vdW-DF-cx gives SrCa4Se5 [I4/mmm] a crystal density of 4.04 g/cm^3 and an E_hull (compound itself excluded from the hull) of 14 meV atom⁻¹.
GGA-PBE gives LuAlO₃ perovskite a crystal density of 8.12 g/cm^3 and a cohesive energy E_c of 6.65 eV atom⁻¹. As measured, LuAlO3 (Pnma) has a density of 8.34 g/cm³ (perovskite, single crystal).
r²SCAN+U gives Mn₅O₈ [C2/m, #12] a crystal density of 4.89 g/cm^3 and an E_hull (compound itself excluded from the hull) of 0 meV atom⁻¹. Experiment gives it a density of 4.85 g/cm³ (monoclinic, 293 K).
r²SCAN predicts that Mn₃O₄ [Pbam, #55] has a crystal density of 5.41 g/cm^3, an E_hull (compound itself excluded from the hull) of 80 meV atom⁻¹ and a cohesive energy E_c of 5.01 eV atom⁻¹. Experiment gives Mn3O4 (I41/amd) a cohesive energy of 3226.6 kJ/mol (298.15 K, atomisation enthalpy at 298 K). Experiment gives Mn3O4 (hausmannite (alpha), I41/amd) a density of 4.84 g/cm³.
r²SCAN gives PaNiPt₂ [Pnma, #62] (spin-unpolarized) a crystal density of 16.69 g/cm^3, a cohesive energy E_c of 6.46 eV atom⁻¹ and an electronic density of states at the Fermi level N(E_F) of 0.70 per eV per atom.
r²SCAN predicts that K2LiInF6 [Fm-3m] has a crystal density of 3.77 g/cm^3, an E_hull (compound itself excluded from the hull) of -16 meV atom⁻¹ and a cohesive energy E_c of 4.13 eV atom⁻¹.
r²SCAN gives TiFeSi [Pnma, #62] a crystal density of 5.45 g/cm^3, an E_hull (compound itself excluded from the hull) of -33 meV atom⁻¹, a cohesive energy E_c of 5.32 eV atom⁻¹ and an electronic density of states at the Fermi level N(E_F) of 0.25 per eV per atom. In experiments on TiFeSi (ordered Fe2P-type superstructure, orthorhombic, Ima2), the density is 5.51 g/cm³ (X-ray density).
r²SCAN predicts that Cs3Au3P2 [R-3m] has a crystal density of 6.68 g/cm^3 and a cohesive energy E_c of 3.00 eV atom⁻¹.
r²SCAN gives V2N3 [P-3m1] a crystal density of 4.44 g/cm^3, an E_hull (compound itself excluded from the hull) of 352 meV atom⁻¹, a cohesive energy E_c of 5.48 eV atom⁻¹ and an electronic density of states at the Fermi level N(E_F) of 0.41 per eV per atom.
r²SCAN gives Li3LaP2 [P-3m1] a crystal density of 3.42 g/cm^3, an E_hull (compound itself excluded from the hull) of -17 meV atom⁻¹ and a cohesive energy E_c of 3.73 eV atom⁻¹.
GGA-PBE gives Cs2HfSe3 [Cmcm] a crystal density of 4.89 g/cm^3 and a cohesive energy E_c of 4.01 eV atom⁻¹.
GGA-PBE gives CrPS₃ [P6₃, #173] a crystal density of 3.04 g/cm^3, an E_hull (compound itself excluded from the hull) of 124 meV atom⁻¹ and a cohesive energy E_c of 3.71 eV atom⁻¹.
r²SCAN gives inverse spinel Co₂VO₄ [Imma, #74] a crystal density of 5.38 g/cm^3, an E_hull (compound itself excluded from the hull) of 14 meV atom⁻¹ and a cohesive energy E_c of 5.45 eV atom⁻¹.
r²SCAN gives URhIn [P-62m, #189] a crystal density of 11.83 g/cm^3, an E_hull (compound itself excluded from the hull) of 20 meV atom⁻¹, a cohesive energy E_c of 4.96 eV atom⁻¹ and an electronic density of states at the Fermi level N(E_F) of 0.99 per eV per atom.
r²SCAN predicts that BaCd₂Tl₂ [I4/mmm, #139] has a crystal density of 8.46 g/cm^3, an E_hull (compound itself excluded from the hull) of 6 meV atom⁻¹, a cohesive energy E_c of 2.01 eV atom⁻¹ and an electronic density of states at the Fermi level N(E_F) of 0.39 per eV per atom.
r²SCAN predicts that SrAg₂Ge₂ [I4/mmm, #139] has a crystal density of 6.92 g/cm^3, an E_hull (compound itself excluded from the hull) of -17 meV atom⁻¹ and an electronic density of states at the Fermi level N(E_F) of 0.29 per eV per atom.